With HSE, we obtain for a (10-10) film of Mn2AlO6 (about 8 Å thick (on the ordered crystal's own axes)) (remark: doubtful) an EA of 6.04 eV.

With LDA, we obtain for the (100) surface of HgZn4Te5 (Imm2) (6.5 Å film) an EA of 3.63 eV.

Calculations on a (11-20) thin film of HgI2Mg (film thickness ~8 Å, plane indexed on the ordered lattice) with HSE06+D3(BJ) yield an EA of 2.80 eV.

With HSE, we obtain for a (10-11) film of SiO2 (about 14 Å thick, with Se for the outermost O) an EA of 4.31 eV.

As measured, Rb2Te (phase not stated) has an electron affinity of 0.5 eV. Calculations on a (001) slab of alpha-Rb2Te (10.9 Å thick film) with GGA-PBEsol yield an EA of 1.53 eV.

Calculations on the (100) surface of Ca2CdAsBi (Cmc21) (4.5 Å film) with r²SCAN yield an EA of 3.41 eV.

Calculations on a (010) slab of AlBiTe3 (P21/m, no. 11) (12.4 Å thick film) with r²SCAN yield an EA of 4.10 eV.

With HSE12, we obtain for a (100) slab of GdMnO3 (Pnma, no. 62) (11.1 Å thick film) (remark: not the ground state) an EA of 3.37 eV.

With vdW-DF-cx, we obtain for a (100) thin film of Al2BaS4 (film thickness ~8 Å, plane indexed on the ordered lattice) an EA of 2.88 eV.

With HSE, we obtain for a (001) slab of Cu4S4Zr (I-42m, no. 121) (10.7 Å thick film) an EA of 4.38 eV.

Calculations on the (110) surface of beta-PbO2 (P42/mnm) (10.6 Å film) with GGA-PBEsol yield an EA of 7.19 eV.

Calculations on a (010) slab of As4BGa2In (Cm, no. 8) (5.9 Å thick film) with GGA-PBEsol yield an EA of 4.99 eV.

With HSE06+D3, we obtain for a freestanding sheet of HNbS2 (R3m, no. 160) (2 layers thick) an EA of 4.03 eV.

With GGA-PBEsol, we obtain for a (11-20) slab of BaMnO6Pt (P312, no. 149) (5.1 Å thick film) an EA of 5.81 eV.

Calculations on a (001) slab of NbO4Ru (P-421m, no. 113) (11.5 Å thick film) with HISS (remark: doubtful) yield an EA of 4.75 eV.

With r²SCAN, we obtain for a (110) thin film of BiTe4Tl5 (roughly 9 angstroms thick, using the ordered phase's crystallographic axes, outermost thallium atoms replaced by rubidium) an EA of 2.68 eV.

With HSE, we obtain for the (11-20) surface of BaVF6 (R-3m) (11.1 Å film) an EA of 5.27 eV.

Calculations on the (100) surface of Cd2HgS2Se (Cmc21) (18.9 Å film) with GGA-PBEsol yield an EA of 4.83 eV.

With HSE, we obtain for the (010) surface of Cd5S2SeTe2 (Cm) (4.3 Å film) an EA of 3.33 eV.

With optPBE-vdW, we obtain for a freestanding sheet of In2Te3 (C2/m, no. 12) (number of layers: 1) an EA of 4.28 eV.

Calculations on a freestanding sheet of Mo2Se5TeV with r²SCAN (remark: doubtful) yield an EA of 5.33 eV.

With r2SCAN+D3(BJ)-ATM, we obtain for a (010) slab of BeMgSe2 (Cm, no. 8) (7.7 Å thick film) an EA of 2.79 eV.

With HSEsol, we obtain for a (110) slab of OS2Sb2 (Cmc21, no. 36) (11.1 Å thick film) an EA of 3.92 eV.

With GGA-PBEsol, we obtain for the (10-10) surface of Li3LaAs2 (P-3m1) (11.2 Å film) an EA of 3.62 eV.

With HSE06+D3, we obtain for a freestanding sheet of Se2Te (C2, no. 5) (5 layers thick) an EA of 3.72 eV.

With HSE12s, we obtain for a neutral S antisite on the Sn site in a sheet of S4SnZr (supercell of 36 atoms) (remark: doubtful) an EA of 5.26 eV.

With r²SCAN, we obtain for a (10-10) slab of Cl6LuNa3 (R-3, no. 148) (8.1 Å thick film) an EA of 1.89 eV.

Calculations on a (010) slab of Al2InSb3 (Cc, no. 9) (13.3 Å thick film) with WC yield an EA of 4.00 eV.

Calculations on a (11-20) slab of F6ReZn (R-3, no. 148) (5.2 Å thick film) with r²SCAN yield an EA of 4.20 eV.

Calculations on a (010) slab of O2Y (C2/m, no. 12) (7.4 Å thick film) with vdW-DF2 yield an EA of 2.35 eV.

Calculations on a (100) thin film of InP (~14 Å thick, outermost P replaced by Sb) with LDA yield an EA of 4.19 eV.

With HISS, we obtain for a (110) slab of AuBaS3Sc (Cmcm, no. 63) (11.3 Å thick film) an EA of 3.08 eV.